DFT results

We ran DFT-r2SCAN on LiScPd<sub>2</sub> (P4/mmm, No. 123) and found that its Sc 3d orbital occupancy per atom is 1.8, its mean energy of the filled scandium 3d states measured from the Fermi level is -2.51 eV, its Pd 4d orbital occupancy per atom is 9.4 and its mean energy of the filled palladium 4d states measured from the Fermi level is -3.27 eV.

We ran DFT-r2SCAN on Ca<sub>3</sub>CuIn<sub>3</sub>Sn<sub>2</sub> (P-62m, No. 189) and found that its Sn 5s orbital occupancy per atom is 1.5, its mean energy of the filled tin 5s states measured from the Fermi level is -7.39 eV, its Sn 5p orbital occupancy per atom is 3.5 and its mean energy of the filled tin 5p states measured from the Fermi level is -2.13 eV.

We ran r2SCAN+rVV10 on Gd<sub>6</sub>NiTe<sub>2</sub> (P-62m, No. 189) and found that its Te 5s orbital occupancy per atom is 1.6, its mean energy of the filled tellurium 5s states measured from the Fermi level is -12.70 eV, its Te 5p orbital occupancy per atom is 4.3 and its mean energy of the filled tellurium 5p states measured from the Fermi level is -4.51 eV.

We ran DFT-r2SCAN on MgRh<sub>6</sub>Ge<sub>3</sub>P (P-6m2, No. 187) and found that its P 3p orbital occupancy per atom is 3.3 and its mean energy of the filled phosphorus 3p states measured from the Fermi level is -5.80 eV.